Calculated properties

At the r2SCAN level, monoclinic ordered Ba$_{0.5}$Ca$_{0.5}$H$_{2}$ (space group P2$_{1}$/c) shows a shear modulus of 20 GPa and a Young's modulus of 49 GPa. At the HSE06, as a correction to r²SCAN+rVV10 level, triclinic Cs$_{8}$TaNbAs$_{2}$S$_{6}$(1-10) (space group P1) shows an ionisation energy by HSE06 of 3.06 eV and an electron affinity by HSE06 at the most stable face of 0.47 eV. According to r2SCAN, trigonal Y$_{3}$AgCu$_{2}$Se$_{6}$ (space group P31m) has a binding energy of a hydrogen-like donor of 81.4 meV, an orbital radius of a hydrogen-like donor of 5.9 Å and a static permittivity that screens a point charge of 15.0. According to r2SCAN, rhombohedral CsRb$_{2}$Cu$_{3}$V$_{2}$O$_{8}$ (space group R-3m) has a density of 4.16 g/cm³ and a cohesive energy of 4.79 eV/atom. According to r²SCAN+rVV10, MgIr2S4 (space group Fd-3m) has a bulk modulus of 120 GPa. According to r²SCAN+D4, rhombohedral BiSb$_{4}$Te$_{2}$ (space group R-3m) has a net moment of 0.0 μB per atom. According to r²SCAN+U, La2AlCrO6 (space group R-3) has a density of 6.62 g/cm³ and an energy above competing phases of 5 meV/atom. According to r²SCAN+U, murdochite-type PbCu$_{6}$O$_{8}$ has a net moment of 0.0 μB per atom. At the HSE06 level, tetragonal MgZnBe$_{2}$Te$_{4}$ (space group I-4) shows a complexity factor of the holes in HSE06 of 1.7, a hole mass in HSE06, in the lightest direction of 0.51 mₑ, a hole mass in HSE06, in the heaviest direction of 0.51 mₑ, a least vertical distance from the holes' band to the next, near its edge, in HSE06 of 0.01 eV, an assured complexity factor of the holes in HSE06 of 1.7 and an assured density-of-states mass of the holes in HSE06 of 0.72 mₑ. At the r²SCAN+rVV10 level, Cs2LiSbBr6 (space group Fm-3m) shows a density of 4.37 g/cm³, an energy above competing phases of 8 meV/atom and a cohesive energy of 2.96 eV/atom. At the r²SCAN+rVV10 level, tetragonal BiIn$_{2}$Te$_{4}$ (space group I4/m) shows a shear modulus of 14 GPa and a Young's modulus of 33 GPa. According to HSE06, a neutral O vacancy in orthorhombic Ag$_{2}$BeSiO$_{4}$ (space group Pca2$_{1}$) has a change of the net moment by a vacancy of 0.00 μB. According to r2SCAN, tetragonal Zn$_{2}$PtO$_{4}$ (space group P4$_{1}$22) has an energy of formation of -1.2 eV per atom. At the r2SCAN level, monoclinic NaV$_{2}$O$_{5}$ (space group C2/m) shows a shear modulus of 33 GPa and a Young's modulus of 83 GPa. According to HSE06, BaAlGeN3 (space group Pmc21) has an energy of formation of -0.8 eV per atom. At the r2SCAN level, TiMo (space group Pm-3m) shows a density of 7.62 g/cm³, an energy above competing phases of 115 meV/atom, a cohesive energy of 5.16 eV/atom and a states at Fermi level of 1.81 per eV per atom. According to r2SCAN, Li3Fe13Co32Sn14P2 (space group P-4m2) has a net moment of 1.2 μB per atom. According to r2SCAN, hexagonal Ta$_{4}$PtZn$_{2}$(11-21) (space group P6/mmm) has a work function of 4.0 eV. At the r2SCAN level, orthorhombic TlNbV$_{2}$O$_{8}$ (space group Pbcm) shows a shear modulus of 10 GPa and a Young's modulus of 25 GPa. At the r2SCAN level, tetragonal Ta$_{8}$Re$_{4}$Au$_{3}$ (space group I4/mmm) shows a net moment of 0.0 μB per atom. At the r²SCAN+DMFT at 600 K level, rhombohedral Gd$_{2}$VO$_{2}$Se$_{2}$ (space group R-3m) (double counting: following, kelvin: 600) shows a magnetic ions' share of the states at the poorer edge of the gap by DMFT, taken as 0 if there is no gap or a wide band sets it of 51 %. According to DD-r²SCANH, triclinic Al$_{3}$O$_{4}$(OH) (space group P-1) has an excess of the least direct gap over the band gap by DD-r2SCANH of 0.00 eV. At the optB86b-vdW level, rhombohedral La$_{4}$SeSI$_{4}$(0001) (space group R-3m) shows a surface energy of 0.1 J/m². According to r2SCAN, a neutral O vacancy in orthorhombic silica (space group Ibam) (O-rich) has a defect formation energy of 5.6 eV. According to r²SCAN+U, monoclinic La$_{2}$CoHfO$_{6}$ (space group P2$_{1}$/c) has a density of 7.65 g/cm³ and an energy above competing phases of 2 meV/atom. At the r2SCAN level, NiTh2N3 (space group Immm) shows a density of 10.98 g/cm³, an energy above competing phases of 6 meV/atom, a cohesive energy of 6.59 eV/atom and a states at Fermi level of 0.23 per eV per atom. According to PBEsol, garnet-type Na$_{3}$Ga$_{3}$Te$_{2}$O$_{12}$ has a calculated least direct gap of 2.09 eV. At the r2SCAN level, hexagonal TiTa$_{2}$S$_{6}$ (space group P6$_{3}$/mcm) shows a bulk modulus of 37 GPa. According to HSE06, monoclinic LiAgGaAlO$_{4}$ (space group Pc) has an energy of formation of -2.0 eV per atom. According to r2SCAN, KCu2PS4 (space group Pmn21) has a net moment of 0.0 μB per atom. In the lab, Nd2O3 (P-3m1) shows a density of 7.42 g/cm³ (A). According to r2SCAN, trigonal neodymium oxide (space group P-3m1) has a density of 7.21 g/cm³ and an energy above competing phases of 6 meV/atom. At the r2SCAN level, orthorhombic rhodium (space group Cmcm) shows an energy of formation of 0.1 eV per atom.